Calculated properties

Crystal & Symmetry & System & Method & Remark & Result \\
\hline
(010) LaCo$_2$Zn$_5$ surface & #71 & 10.8 Å thick film & r2SCAN & - & work function 4.04 eV \\
Eu$_2$H$_3$Cl & #164 & - & B3LYP & doubtful & calculated widest DOS gap near the Fermi level E$_F$ 2.017 eV; calculated electronic gap between occupied and empty levels 2.017 eV \\
RbLiMoO4 & Cc & Zn substituting for Li, 1 in 4 & r2SCAN & - & total spin magnetic moment of the cell 1 Bohr magnetons; largest atomic spin magnetic moment 0.431 Bohr magnetons \\
Lu$_2$PbCl$_2$ & #166 & freestanding sheet, 2 layers thick & vdW-DF-cx & - & work function 3.39 eV \\
Ta$_3$Nb$_4$CN$_6$ & #107 & Sb$_{Nb}$ (site 3 of 4), 25% Sb substitution & LDA & - & mean density of states in a window of roughly ±0.4 eV centred on E$_F$ 0.458 states/eV per atom \\
Ag$_5$CuAl$_4$ & #6 & Vac$_{Ag}^{0}$ (site 3 of 5), 40 atoms/cell & HSE06 & - & mean density of states in a window of roughly ±0.4 eV centred on E$_F$ 0.218 states/eV per atom \\
RuIr$_8$ & - & (110)-oriented slab, roughly 12 Å in thickness, a {100} face of the cubic parent, outermost iridium substituted with cobalt & PBEsol & - & mean density of states in a window of roughly ±0.2 eV centred on E$_F$ 1.380 states/eV per atom; spin polarization ratio near the Fermi energy -21.02 %; largest atomic spin magnetic moment 1.604 Bohr magnetons \\
(11-20) BaOsF$_6$ surface & #166 & 11.3 Å thick film & HSE06 & - & average nearest-neighbor distance 2.045 Å; z$_{max}$ − z$_{min}$ of the slab's atomic positions 10.26 Å; separation of the closest pair of atoms 1.906 Å \\
(311) L12 TiPd$_3$ surface & #221 & 5.8 Å thick film & LDA & - & mean density of states in a window of roughly ±0.2 eV centred on E$_F$ 0.587 states/eV per atom \\
NbIrNi$_4$ & #216 & Ni$_{Ir}^{0}$, 24 atoms/cell & HISS & - & mean density of states in a window of roughly ±0.4 eV centred on E$_F$ 0.538 states/eV per atom \\
YbAu2Si2 & I4/mmm & (100) surface, 10.6 Å film & PBEsol+D3(BJ) & doubtful: it includes the strain energy of another functional's geometry & surface energy 1.71 J m-2 \\
TiNb2Ga2 & P4/mbm & (100) surface, 13.6 Å film & MACE-MPA-0 (machine-learned potential) & - & surface energy 2.17 J m-2 \\